{"compound": "cubic GeNi2O4", "space_group": "Fd-3m", "system": "point defect Nb_{Ge}, 1 in every 4 substituted", "method": "DFT-PBEsol", "total magnetic moment per cell [μB]": 15, "largest local spin magnetic moment μ_spin [μB]": 1.509}
{"compound": "orthorhombic CdHfO5Ti", "space_group": "Cmc21", "method": "WC", "remark": "doubtful", "electron effective mass [m_0]": 3.62}
{"compound": "(11-20)-oriented rhombohedral Cu2GaNiSc4 surface", "space_group": "R-3m", "system": "11.4 Å thin film", "method": "r2SCAN+rVV10", "mean density of states in a window of roughly ±0.2 eV centred on E_F [states/eV per atom]": 0.738}
{"compound": "orthorhombic CdCu2S4Si", "space_group": "Pmn21", "system": "point defect Ta_{Cu}, 1 in every 8 substituted", "method": "DFT-PBEsol", "substitution energy [eV]": 3.56}
{"compound": "monoclinic MgN4Sc2Ta", "space_group": "P2/m", "system": "point defect Vac_{N}⁰ (next to 2 Mg, 3 Sc and 1 Ta), relative to the pure elements, supercell of 32 atoms", "method": "DFT-r2SCAN", "formation enthalpy [eV]": 4.10}
{"compound": "tetragonal AlAs7Ga6", "space_group": "I-4m2", "system": "point defect S_{As} (site 4 of 4), 1 in every 14 substituted", "method": "PET-OMat-S (machine-learned potential)", "substitution energy [eV]": -0.14}
{"compound": "orthorhombic Ca3OSi", "space_group": "Imma", "system": "point defect S_{Si}, 1 in every 6 substituted", "method": "DFT-HSE06", "substitution energy [eV]": -0.15}
{"compound": "monoclinic Pb3Se2SnTe2", "space_group": "Cm", "method": "DFT-PBEsol", "formation enthalpy [eV atom⁻¹]": -0.42}
{"compound": "tetragonal CdGe4O2S12Sr4Zn", "space_group": "P-4", "method": "DFT-r2SCAN", "remark": "doubtful", "orientationally averaged effective hole mass (harmonic average) [m_0]": 1.833}
{"compound": "orthorhombic PtTa", "space_group": "Pmma", "method": "DFT-PBEsol", "lowest zone-center optical phonon frequency (negative if imaginary) [1/cm]": 67.05}
{"compound": "monoclinic P4W", "space_group": "C2/c", "method": "r2SCAN+SOC", "mean density of states in a window of roughly ±0.2 eV centred on E_F [states/eV per atom]": 0.087}
{"compound": "(11-20)-oriented rhombohedral ErO2Rb surface", "space_group": "R-3m", "system": "5.2 Å thin film", "method": "DFT-PBEsol", "γ_surf [J m-2]": 1.10}
{"compound": "monoclinic Mo2S10Ta2W", "space_group": "Cm", "system": "two-dimensional structure, 1 ML", "method": "HISS", "electron work function [eV]": 6.21}
{"compound": "(010)-oriented arsenopyrite-type AsFeTe surface", "system": "9.1 Å thin film", "method": "WC", "electron work function [eV]": 4.89}
{"compound": "MgTe4Zn3", "system": "slab cut parallel to the (11-20) plane, t ≈ 11 Å, outermost Te atoms replaced with Se", "method": "DFT-r2SCAN", "computed electronic band gap [eV]": 2.52}
{"compound": "trigonal AsCa2I", "space_group": "P3m1", "system": "point defect Sn_{As}, 11.1% Sn substitution", "method": "DFT-PBEsol", "total magnetic moment per cell [μB]": 0.998, "largest local spin magnetic moment μ_spin [μB]": 0.254}